Simulation summary

LDA predicts that MnAs [Pnma, No. 62] has a net magnetization of 0.75 μ_B/atom. Measurements on MnAs (NiAs type, P63/mmc) find a saturation moment per atom of 1.7 μB (0 K).

r²SCAN gives CoPt [Pm-3m] (at 6 GPa) a net magnetization of 1.23 μ_B/atom. In experiments on CoPt (CuAu type, P4/mmm) at ambient pressure, the saturation moment per atom is 1 μB (0 K, ordered state).

GGA-PBE predicts that CoNiAl [Cm, No. 8] ((001) biaxial strain, ε = -2%) has a net magnetization of 0.27 μ_B/atom.

PBE+U gives MgFeZn₈O₁₀ [P1, No. 1] a net magnetization of 0.20 μ_B/atom.

GGA-PBEsol gives Sr₄MoFe₃O₁₂ [P4/mmm, No. 123] a net magnetization of 0.50 μ_B/atom.

GGA-PBE predicts that BaGd [Pm3̄m, No. 221] ((001) biaxial strain, ε = -2%) has a net magnetization of 3.89 μ_B/atom.

LDA gives PbMn₂GeO₆ [P4mm, No. 99] a net magnetization of 0.60 μ_B/atom.

PBE+D3(BJ) predicts that VSnSe₂S₂ [P3m1, No. 156] has a net magnetization of 0.17 μ_B/atom.

r²SCAN gives KMn₂Se₂O₁₀ [C2/m, No. 12] a net magnetization of 0.47 μ_B/atom.

GGA-PBEsol gives CaTiCo₁₀ [P6/mmm, No. 191] ((0001) biaxial strain, ε∥ = -4.5%, ε⊥ = 0) (remark: doubtful) a net magnetization of 1.06 μ_B/atom.

GGA-PBE gives Co2Ag3Cu [P2/m] a net magnetization of 0.56 μ_B/atom.

GGA-PBE predicts that a 2D form of Cr₂I₂ClBr₃ (biaxial strain ε∥ = -0.5%) has a net magnetization of 0.75 μ_B/atom.